Computed values

- Ti6IrPd in Pm-3: DFT-PBEsol ΔHf -0.48 eV atom⁻¹
- FePbGe in Pbcm: MS-PBEl (remark: doubtful: it includes the strain energy of another functional's geometry) ΔHf 0.15 eV atom⁻¹
- Hf3Ru4Al in R-3m: DFT-r2SCAN ΔHf -0.85 eV atom⁻¹
- Sr4HgPb2 in R-3m: DFT-PBEsol ΔHf -0.59 eV atom⁻¹
- K3Ag3As2 in R-3m: DFT-PBEsol ΔHf -0.33 eV atom⁻¹
- CoNi2Al3 in P-3m1: RPA@r2SCAN ΔHf -0.55 eV atom⁻¹
- InAlWSe6 in P-31c: DFT-r2SCAN ΔHf -0.45 eV atom⁻¹
- V2Mo2O7 in C2/m: DFT-r2SCAN ΔHf -2.23 eV atom⁻¹
- PbCdSn2Te4 in P2/m: SCAN ΔHf -0.26 eV atom⁻¹
- CsRbMgFeH6 in P3m1: DFT (LDA) (remark: doubtful: it includes the strain energy of another functional's geometry) ΔHf -0.31 eV atom⁻¹
- In3Ga2P2As3 in R3m: DFT-HSE06 (remark: doubtful: it includes the strain energy of another functional's geometry) ΔHf -0.36 eV atom⁻¹
- MnFe6Al5 in Cmmm: MACE-MPA-0 (machine-learned potential) ΔHf -0.27 eV atom⁻¹